DFT results

With r2SCAN+rVV10, we obtain for CdC4N2H4Cl2 (space group C2/m) an electron mass (at 17° from the normal to the bc plane) of 1.2 m_e, an electron mass (along b) of 2.8 m_e and an electron mass (at 17° from c) of 2.9 m_e.
Calculations on HoK2O8PW (space group Ibca) with DFT (r2SCAN) yield an electron mass (along a) of 2.1 m_e, an electron mass (along b) of 6.1 m_e and an electron mass (along c) of 26 m_e.
Calculations on TlCdFe2Br8 (space group P1) with r2SCAN+U+rVV10 yield an electron mass (at 4° from b) of 7.4 m_e and an electron mass (at 7° from the normal to the ab plane) of 36 m_e.
Calculations on Cs2O7S2 (space group C2/c) with DFT (r2SCAN) yield an electron mass (at 2° from [101]) of 0.43 m_e, an electron mass (along b) of 0.58 m_e and an electron mass (at 27° from [10−1]) of 0.62 m_e.
With DFT (r2SCAN), we obtain for K3Nb3O13Si2 (space group P-62c) an electron mass (in the ab plane) of 16 m_e and an electron mass (along c) of 0.42 m_e.
Calculations on C18H14CuN8 (space group P-1) with r2SCAN+rVV10 yield an electron mass (along a) of 17 m_e.
Calculations on CdNpO6Sr2 (space group P21/c) with DFT (r2SCAN) yield an electron mass (along b) of 6.8 m_e, an electron mass (at 3° from a) of 7.1 m_e and an electron mass (at 3° from the normal to the ab plane) of 13 m_e.
Calculations on CoNiO6Y2 (space group R-3) with r2SCAN+U yield an electron mass (in the ab plane) of 1.8 m_e and an electron mass (along c) of 0.91 m_e.
Calculations on RbCeAgSe3 (space group Cmcm) with r2SCAN+rVV10 yield an electron mass (along a) of 43 m_e.
With r2SCAN+U, we obtain for MgMn2(PO4)2F2 (space group P1) an electron mass (at 6° from a) of 1.8 m_e and an electron mass (at 17° from [101]) of 14 m_e.
Calculations on Cl5NpRb (space group C2/c) with r2SCAN+rVV10 yield an electron mass (at 4° from c) of 15 m_e.
With r2SCAN+rVV10, we obtain for MnO6Pd2 (space group P-31m) an electron mass (in the ab plane) of 0.67 m_e and an electron mass (along c) of 1.3 m_e.
Calculations on InNbB2O6 (space group Pmn21) with DFT (r2SCAN) yield an electron mass (along b) of 0.56 m_e, an electron mass (along a) of 0.93 m_e and an electron mass (along c) of 1.7 m_e.
Calculations on BaSrTe2 (space group P4/mmm) with r2SCAN+rVV10 yield an electron mass (in the ab plane) of 0.34 m_e and an electron mass (along c) of 0.46 m_e.
With r2SCAN+rVV10, we obtain for Br12OsSe2 (space group C2/m) an electron mass (along a) of 5.0 m_e and an electron mass (along b) of 9.2 m_e.
With r2SCAN+rVV10, we obtain for HgLa2S4 (space group C2/m) an electron mass (at 8° from c) of 0.68 m_e, an electron mass (along b) of 1.1 m_e and an electron mass (at 8° from the normal to the bc plane) of 4.9 m_e.
With DFT (r2SCAN), we obtain for KNdO12P4 (space group P21) an electron mass (at 11° from the normal to the bc plane) of 0.56 m_e, an electron mass (along b) of 0.60 m_e and an electron mass (at 11° from c) of 0.62 m_e.
Calculations on BaCuLaSeTe2 (space group Cmcm) with r2SCAN+rVV10 yield an electron mass (along a) of 0.35 m_e, an electron mass (along b) of 0.64 m_e and an electron mass (along c) of 0.86 m_e.
Calculations on Ra3ThS7 (space group Imm2) with r2SCAN+rVV10 yield an electron mass (along a) of 0.25 m_e, an electron mass (along c) of 1.2 m_e and an electron mass (along b) of 14 m_e.
With DFT (r2SCAN), we obtain for LaO8Rb3V2 (space group P21/m) an electron mass (along b) of 9.6 m_e and an electron mass (normal to the ab plane) of 9.9 m_e.
Calculations on ClFrO4 (space group P42/nmc) with DFT (r2SCAN) yield an electron mass (in the ab plane) of 0.51 m_e and an electron mass (along c) of 0.53 m_e.
With r2SCAN+rVV10, we obtain for Ba2MgNpS5 (space group Cmc21) an electron mass (along a) of 3.8 m_e and an electron mass (along b) of 33 m_e.
With DFT (r2SCAN), we obtain for BrPr3S8Si2 (space group C2/c) an electron mass (at 3° from c) of 1.4 m_e, an electron mass (along b) of 1.5 m_e and an electron mass (at 3° from the normal to the bc plane) of 1.9 m_e.
Calculations on Cs3S3Si (space group C2/m) with r2SCAN+rVV10 yield an electron mass (at 5° from [10−1]) of 0.52 m_e, an electron mass (along b) of 0.60 m_e and an electron mass (at 10° from [101]) of 4.1 m_e.